Calculated properties

| formula | symmetry | system | functional | result |
|---|---|---|---|---|
| tantalum(IV) sulfide (TaS2) | R-3m | (0001) biaxial strain, ε = -2.4% | r2SCAN+rVV10 | density of states within about 0.2 eV of the Fermi level 0.438 states/eV per atom; mean Fermi velocity 5.828 10⁵ m/s; energy relative to the unstrained cell 15.80 meV/atom; mean in-plane stress, positive in tension -5.444 GPa |
| IrPd2Al4 | Cmmm | - | r²SCAN | density of states within about 0.2 eV of the Fermi level 0.279 states/eV per atom |
| ordered Hf3Te0.5Se1.5 | Amm2 | (001) biaxial strain, ε = +1.5% | r2SCAN+rVV10 | density of states within about 0.2 eV of the Fermi level 0.338 states/eV per atom; energy relative to the unstrained cell 7.654 meV/atom; mean in-plane stress, positive in tension 3.631 GPa |
| Ni2Cu2Al | I4/mmm | - | GGA-PBEsol | density of states within about 0.2 eV of the Fermi level 0.438 states/eV per atom |
| Mg3La | P63/mmc | - | HSE | density of states within about 0.2 eV of the Fermi level 0.879 states/eV per atom |
| Ag2CuIn | F-43m | - | WC | density of states within about 0.2 eV of the Fermi level 0.264 states/eV per atom; mean Fermi velocity 13.32 10⁵ m/s |
| dicobalt silicide (Co2Si) | P63/mmc | - | r²SCAN | density of states within about 0.2 eV of the Fermi level 0.740 states/eV per atom |
| LuCu2 | Fd-3m | - | HSE | density of states within about 0.2 eV of the Fermi level 0.530 states/eV per atom |